Calculated properties

When a tetragonal MgF2(100)/β-Mo2N(001) stack is calculated with r2SCAN+rVV10 (remark: an idealized interface; this method failed its lab check), the inverse interface capacitance 1/C_i (ions frozen) is 0.5 m²/F and the EOT adder in the frozen-ion approximation is 0.2 Å.

When an orthorhombic ScAlN2(110)/α-W(110) stack is calculated with r2SCAN+rVV10 (remark: an idealized interface; this method failed its lab check), the inverse interface capacitance 1/C_i (ions frozen) is -1.6 m²/F and the EOT adder in the frozen-ion approximation is -0.6 Å.

When a cubic ZrO2(110) (distorted by relaxation)/cubic RuAl(110) stack is calculated with r2SCAN+rVV10 (remark: an idealized interface; this method failed its lab check), the inverse interface capacitance 1/C_i (ions frozen) is -0.7 m²/F and the EOT adder in the frozen-ion approximation is -0.3 Å.

We ran r2SCAN+rVV10 on C2/c Ta2O5(100) on P-6m2 WC(11-20) (remark: an idealized interface; this method failed its lab check) and found that its inverse interface capacitance 1/C_i (ions frozen) is -1.7 m²/F and its EOT adder in the frozen-ion approximation is -0.6 Å.

When an orthorhombic CaZrO3(010)/tetragonal TiAl(110) stack is calculated with r2SCAN+rVV10 (remark: an idealized interface; this method failed its lab check), the inverse interface capacitance 1/C_i (ions frozen) is -2.1 m²/F and the EOT adder in the frozen-ion approximation is -0.7 Å.

We ran r2SCAN+rVV10 on P63/mmc BN(0001) on Fm-3m NbN(100) (remark: an idealized interface; this method failed its lab check) and found that its inverse interface capacitance 1/C_i (ions frozen) is -0.1 m²/F and its EOT adder in the frozen-ion approximation is 0.0 Å.

We ran r2SCAN+rVV10 on a cubic SrF2(110)/face-centered cubic Ag(110) stack (remark: an idealized interface; this method failed its lab check) and found that its inverse interface capacitance 1/C_i (ions frozen) is 2.7 m²/F and its EOT adder in the frozen-ion approximation is 0.9 Å.

When epitaxial SrZrO3 on Ge(001), with 4 added O atoms is calculated with r2SCAN+rVV10 (remark: an idealized interface; not checked against measurements), the inverse interface capacitance 1/C_i (ions frozen) is 7.7 m²/F and the EOT adder in the frozen-ion approximation is 2.7 Å.

We ran r2SCAN+rVV10 on a trigonal Mg(OH)2(0001)/rutile IrO2(101) stack (remark: an idealized interface; this method failed its lab check) and found that its inverse interface capacitance 1/C_i (ions frozen) is 2.0 m²/F and its EOT adder in the frozen-ion approximation is 0.7 Å.

When Pnma SrHfO3(010) on Im-3m Fe(100) is calculated with r2SCAN+rVV10 (remark: an idealized interface; this method failed its lab check), the inverse interface capacitance 1/C_i (ions frozen) is -2.8 m²/F and the EOT adder in the frozen-ion approximation is -1.0 Å.

We ran r2SCAN+rVV10 on a ferroelectric orthorhombic HfO2(100)/α-Ta(100) stack (remark: an idealized interface; this method failed its lab check) and found that its inverse interface capacitance 1/C_i (ions frozen) is -1.6 m²/F and its EOT adder in the frozen-ion approximation is -0.6 Å.

We ran r2SCAN+rVV10 on a tetragonal LaOF(101)/cubic Ir(111) stack (remark: an idealized interface; this method failed its lab check) and found that its inverse interface capacitance 1/C_i (ions frozen) is -1.0 m²/F and its EOT adder in the frozen-ion approximation is -0.3 Å.